DFT results

At the r²SCAN level, LiHfPd (space group P4/nmm) shows a magnetization M of 0.00 μ_B/atom. According to r²SCAN, Pa3Ge (space group Pm-3m) has a magnetization M of 0.00 μ_B/atom. At the r²SCAN level, TaCo2B2 (space group I4/mmm) shows a magnetization M of 0.00 μ_B/atom. At the r2SCAN+rVV10 level, chalcopyrite copper aluminum disulfide (space group I-42d) shows a magnetization M of 0.00 μ_B/atom. According to r²SCAN, Co2Si-type dinickel germanide has a magnetization M of 0.00 μ_B/atom. According to r²SCAN, LaZnSbO (space group P4/nmm) has a magnetization M of 0.00 μ_B/atom. According to r²SCAN, MgGa2SnN4 (space group I-42m) has a magnetization M of 0.00 μ_B/atom. According to r2SCAN+U+rVV10, Mn3Sb5O9I3 (space group P-1) has a magnetization M of 0.00 μ_B/atom. At the r²SCAN level, Th5AsP4 (space group Immm) shows a magnetization M of 0.00 μ_B/atom. According to r²SCAN, Ca7Hf(BO3)6 (space group R-3) has a magnetization M of 0.00 μ_B/atom. According to r²SCAN, SrCa3O4 (space group R-3m) has a magnetization M of 0.00 μ_B/atom. According to r2SCAN+U, Li3FeCr2O6 (space group C2/m) has a magnetization M of 0.00 μ_B/atom. At the r2SCAN+rVV10 level, Mg2O(OH)2 (space group P-3m1) shows a magnetization M of 0.00 μ_B/atom. According to r²SCAN, scandium tellurate (space group P321) has a magnetization M of 0.00 μ_B/atom. According to r2SCAN+rVV10, Ca2SnGe2 (space group P4/mbm) has a magnetization M of 0.00 μ_B/atom. According to r²SCAN, FeCo3Ni3 (space group P63/m) has a magnetization M of 1.45 μ_B/atom. At the r2SCAN+U level, iron vanadate (space group I41md) shows a magnetization M of 0.00 μ_B/atom. At the r²SCAN level, monticellite (calcium magnesium orthosilicate) (space group Pnma) shows a magnetization M of 0.00 μ_B/atom. According to HSE06, AgIBr4 (space group C2/c) has a magnetization M of 0.00 μ_B/atom. At the r2SCAN+D4 level, C4H6O3N2 (space group P212121) shows a magnetization M of 0.00 μ_B/atom. According to r²SCAN, rock-salt scandium nitride (space group Fm-3m) has a magnetization M of 0.00 μ_B/atom. According to HSEsol, In2GeTe4 (space group I-4) has a magnetization M of 0.00 μ_B/atom. At the r2SCAN+U level, Li4Mn2Si3O10 (space group C2/c) shows a magnetization M of 0.00 μ_B/atom. At the HSE06 level, Magnéli phase Ti5O9 shows a magnetization M of 0.00 μ_B/atom.